Simulation summary

compound & symmetry & case & theory & remark & result \\
\hline
gamma-iron disilicide & - & (111)-plane biaxial strain: +1.5%, cell clamped out of plane & DFT-r2SCAN & - & mean distance to the nearest neighbour 2.334 Å; shortest distance from Fe to its first shell of neighbours 2.334 Å; longest distance from Fe to its first shell of neighbours 2.338 Å \\
CoNi3 intermetallic & P-6m2, No. 187 & (0001)-plane biaxial strain: +1.5%, cell clamped out of plane & DFT-r2SCAN & - & mean distance to the nearest neighbour 2.474 Å; shortest distance from Ni to its first shell of neighbours 2.468 Å; longest distance from Ni to its first shell of neighbours 2.497 Å \\
ordered Ge2.5Si2.5C & Cm, No. 8 & uniaxial strain ∥ [010]: +2.4%, transverse dimensions constant & DFT-r2SCAN & - & mean distance to the nearest neighbour 2.152 Å; shortest distance from Si to its first shell of neighbours 1.977 Å; longest distance from Si to its first shell of neighbours 2.485 Å \\
Co3Pd intermetallic & P-6m2, No. 187 & at the lattice parameters of Co3Ni & DFT-PBEsol & - & mean distance to the nearest neighbour 2.370 Å; mean distance from the Pd site to its 12 nearest neighbours 2.497 Å \\
HfZr7 & Immm & +2.4% biaxial strain in the (100) plane, other dimensions held & DFT-r2SCAN & - & mean distance to the nearest neighbour 3.023 Å; shortest distance from Zr to its first shell of neighbours 2.989 Å; longest distance from Zr to its first shell of neighbours 3.425 Å \\
YAuSTe & R-3m & on the lattice of LaAuSTe & r²SCAN+D3(BJ) & - & mean distance to the nearest neighbour 2.736 Å; mean distance from the Y site to its 4 nearest neighbours 2.795 Å \\
ZrTiPd2Cu2Al2 & P-4m2 & +2.25% uniaxial strain along [001], other dimensions held & DFT-r2SCAN & - & mean distance to the nearest neighbour 2.680 Å; shortest distance from Al to its first shell of neighbours 2.644 Å; longest distance from Al to its first shell of neighbours 3.221 Å \\
VRuFeIn intermetallic & F-43m, No. 216 & at the lattice parameters of TaRuFeIn & DFT-r2SCAN & doubtful & mean distance to the nearest neighbour 2.693 Å; mean distance from the V site to its 8 nearest neighbours 2.693 Å \\
SrBaBi & I4/mmm & on the lattice of SrBaSb & DFT-r2SCAN & - & mean distance to the nearest neighbour 3.419 Å; mean distance from the Bi site to its 9 nearest neighbours 3.612 Å \\
Zr2Nb2Ge3 & C2/m & +2.25% biaxial strain in the (001) plane, other dimensions held & DFT-r2SCAN & - & mean distance to the nearest neighbour 2.722 Å; shortest distance from Ge to its first shell of neighbours 2.662 Å; longest distance from Ge to its first shell of neighbours 3.039 Å \\
RaP2O6 & P-31m & on the lattice of RaAs2O6 & DFT-HSE06 & - & mean distance to the nearest neighbour 1.900 Å; mean distance from the P site to its 6 nearest neighbours 1.783 Å \\
MgTiF6 & P-31c & +3% uniaxial strain along [0001], other dimensions held & DFT-HSE06 & - & mean distance to the nearest neighbour 1.892 Å; shortest distance from Mg to its first shell of neighbours 2.014 Å; longest distance from Mg to its first shell of neighbours 2.014 Å \\
YTiNi & Pnma & on the lattice of ScTiNi & DFT-r2SCAN & - & mean distance to the nearest neighbour 2.368 Å; mean distance from the Y site to its first shell of neighbours 2.601 Å \\
MgY5Mn3Ni3 intermetallic & Imm2, No. 44 & at the lattice parameters of MgSc5Mn3Ni3 & DFT-PBEsol & - & mean distance to the nearest neighbour 2.659 Å; mean distance from the Y site to its 14 nearest neighbours 2.916 Å \\
Cu3Sn intermetallic & P63/mmc, No. 194 & shear strain of +4.5% between the [0001] and [11-20] directions & DFT-r2SCAN & - & mean distance to the nearest neighbour 2.576 Å; shortest distance from Cu to its first shell of neighbours 2.540 Å; longest distance from Cu to its first shell of neighbours 2.973 Å \\
In2GaSe2S & P3m1, No. 156 & shear strain of +1.2% between the [1-100] and [0001] directions & r²SCAN+D3(BJ) & - & mean distance to the nearest neighbour 2.543 Å; shortest distance from Ga to its first shell of neighbours 2.496 Å; longest distance from Ga to its first shell of neighbours 2.618 Å \\